DFT results

intermetallic Ta6Rh5Pt (Immm) was studied in r2SCAN meta-GGA, where its elastic constant C44 equals 123 GPa, its elastic constant C55 equals 138 GPa and its elastic constant C66 equals 121 GPa.
Within r2SCAN meta-GGA, barium strontium niobium oxide (BaSr7Nb8O24) (Pm-3m) is found to have an average volume of barium atoms by Bader partitioning of 21.2 Å³, an average volume of strontium atoms by Bader partitioning of 16.6 Å³, an average volume of niobium atoms by Bader partitioning of 9.8 Å³ and an average volume of oxygen atoms by Bader partitioning of 13.1 Å³.
Within r²SCAN+rVV10, cesium iron vanadium sulfide (Cs2FeVS4) (Fddd) is found to have an electron DOS effective mass of 6.3 m_0, a N_c at 300 K of 3.9e+20 cm⁻³, a separation between the lowest conduction band and the next one of the same spin of 0.00 eV, a hole effective mass of 25 m_0, a hole DOS mass m_dh of 19 m_0 and a N_V (300 K) of 2e+21 cm⁻³.
dirubidium carbonate (P2_1/c) was studied in r2SCAN meta-GGA, where its m* of holes at 5° from the a-axis equals 7.2 m_0 and its hole mass along the b-axis equals 15 m_0.